Simulation summary

Within PBEsol, Pb3GeSi6 (R3m) (on the lattice of Sn3GeSi6) is found to have a wavenumber of the lowest-lying optical phonon at the Brillouin zone centre (negative if imaginary) of 24.01 cm^-1.